Calculated properties

compound	symmetry	functional	result
hexagonal tantalum manganese gallium carbide (TaMnGaC)	P63mc	DFT-r2SCAN	average partial charge on tantalum by Bader partitioning 1.39 e; average partial charge on manganese by Bader partitioning 0.88 e; average partial charge on gallium by Bader partitioning -0.49 e; average partial charge on carbon by Bader partitioning -1.77 e
ScTa2C3	Immm	DFT-r2SCAN	average partial charge on scandium by Bader partitioning 1.71 e; average partial charge on tantalum by Bader partitioning 2.07 e; average partial charge on carbon by Bader partitioning -1.95 e
tetragonal Ca2Au2In intermetallic	P4/mbm	DFT-r2SCAN	average partial charge on calcium by Bader partitioning 1.41 e; average partial charge on gold by Bader partitioning -1.27 e; average partial charge on indium by Bader partitioning -0.27 e
K4RuH6	R-3c	DFT-r2SCAN	average partial charge on potassium by Bader partitioning 0.78 e; average partial charge on ruthenium by Bader partitioning 0.19 e; average partial charge on hydrogen by Bader partitioning -0.55 e
La4Co3MnO12	P-1	r2SCAN+U	average partial charge on lanthanum by Bader partitioning 2.16 e; average partial charge on cobalt by Bader partitioning 1.51 e; average partial charge on manganese by Bader partitioning 1.97 e; average partial charge on oxygen by Bader partitioning -1.26 e
orthorhombic francium potassium sulfide (FrK3S2)	Pmc21	r2SCAN+rVV10	average partial charge on francium by Bader partitioning 0.73 e; average partial charge on potassium by Bader partitioning 0.78 e; average partial charge on sulfur by Bader partitioning -1.53 e
monoclinic C14H8Se2	P21/c	r2SCAN+rVV10	average partial charge on carbon by Bader partitioning -0.09 e; average partial charge on hydrogen by Bader partitioning 0.05 e; average partial charge on selenium by Bader partitioning 0.42 e
orthorhombic CaRu2GeC	Cmcm	DFT-r2SCAN	average partial charge on calcium by Bader partitioning 1.44 e; average partial charge on ruthenium by Bader partitioning -0.17 e; average partial charge on germanium by Bader partitioning -0.16 e; average partial charge on carbon by Bader partitioning -0.95 e
RbKSnSe2S	P-1	r2SCAN+rVV10	average partial charge on rubidium by Bader partitioning 0.82 e; average partial charge on potassium by Bader partitioning 0.82 e; average partial charge on tin by Bader partitioning 1.39 e; average partial charge on selenium by Bader partitioning -1.01 e; average partial charge on sulfur by Bader partitioning -1.00 e
hexagonal Hf3RhPd2Al3 intermetallic	P-62m	DFT-r2SCAN	average partial charge on hafnium by Bader partitioning 1.63 e; average partial charge on rhodium by Bader partitioning -3.68 e; average partial charge on palladium by Bader partitioning -2.75 e; average partial charge on aluminum by Bader partitioning 1.43 e
triclinic C12H32Br2CuO10	P-1	r2SCAN+rVV10	average partial charge on copper by Bader partitioning 1.01 e; average partial charge on hydrogen by Bader partitioning 0.19 e; average partial charge on carbon by Bader partitioning 0.49 e; average partial charge on oxygen by Bader partitioning -1.18 e; average partial charge on bromine by Bader partitioning -0.59 e
triclinic C8H34Al2N6O16P4	P-1	r2SCAN+rVV10	average partial charge on nitrogen by Bader partitioning -1.20 e; average partial charge on hydrogen by Bader partitioning 0.30 e; average partial charge on aluminum by Bader partitioning 2.59 e; average partial charge on carbon by Bader partitioning 0.23 e; average partial charge on phosphorus by Bader partitioning 3.89 e; average partial charge on oxygen by Bader partitioning -1.60 e
rhombohedral MgNi3 intermetallic	R-3m	DFT-r2SCAN	average partial charge on magnesium by Bader partitioning 1.61 e; average partial charge on nickel by Bader partitioning -0.54 e
tetragonal Mg3HfIr4 intermetallic	P4/mmm	DFT-r2SCAN	average partial charge on magnesium by Bader partitioning 1.62 e; average partial charge on hafnium by Bader partitioning 1.80 e; average partial charge on iridium by Bader partitioning -1.66 e
rhombohedral Y3Ag3SbS8	R-3m	DFT-r2SCAN	average partial charge on silver by Bader partitioning 0.52 e; average partial charge on yttrium by Bader partitioning 2.02 e; average partial charge on antimony by Bader partitioning 1.49 e; average partial charge on sulfur by Bader partitioning -1.14 e
monoclinic lanthanum cobalt carbide (La4Co3C5)	C2/m	DFT-r2SCAN	average partial charge on lanthanum by Bader partitioning 1.50 e; average partial charge on cobalt by Bader partitioning -0.15 e; average partial charge on carbon by Bader partitioning -1.11 e
orthorhombic VAsO4	Pnna	DFT-r2SCAN	average partial charge on vanadium by Bader partitioning 2.33 e; average partial charge on arsenic by Bader partitioning 1.87 e; average partial charge on oxygen by Bader partitioning -1.05 e
tetragonal Zr5NbRh4 intermetallic	P4/mmm	DFT-r2SCAN	average partial charge on zirconium by Bader partitioning 1.39 e; average partial charge on niobium by Bader partitioning -0.65 e; average partial charge on rhodium by Bader partitioning -1.58 e
orthorhombic tantalum manganese boride (Ta2MnB2)	Immm	DFT-r2SCAN	average partial charge on tantalum by Bader partitioning 1.21 e; average partial charge on manganese by Bader partitioning 0.03 e; average partial charge on boron by Bader partitioning -1.22 e
CaSn4Se6	P1	r2SCAN+rVV10	average partial charge on calcium by Bader partitioning 1.51 e; average partial charge on tin by Bader partitioning 0.98 e; average partial charge on selenium by Bader partitioning -0.91 e
monoclinic BaPd3Bi2 intermetallic	C2/m	DFT-r2SCAN	average partial charge on barium by Bader partitioning 1.30 e; average partial charge on palladium by Bader partitioning -0.46 e; average partial charge on bismuth by Bader partitioning 0.05 e
triclinic Ag3Ga2Sn2 intermetallic	P-1	DFT-r2SCAN	average partial charge on silver by Bader partitioning -0.21 e; average partial charge on gallium by Bader partitioning 0.10 e; average partial charge on tin by Bader partitioning 0.21 e
orthorhombic lithium technetium hydride (Li3TcH6)	Pnnm	DFT-r2SCAN	average partial charge on lithium by Bader partitioning 0.88 e; average partial charge on technetium by Bader partitioning 0.48 e; average partial charge on hydrogen by Bader partitioning -0.52 e
tetragonal palladium indium phosphide (Pd5InP)	P4/mmm	DFT-r2SCAN	average partial charge on palladium by Bader partitioning -0.17 e; average partial charge on indium by Bader partitioning 0.83 e; average partial charge on phosphorus by Bader partitioning 0.04 e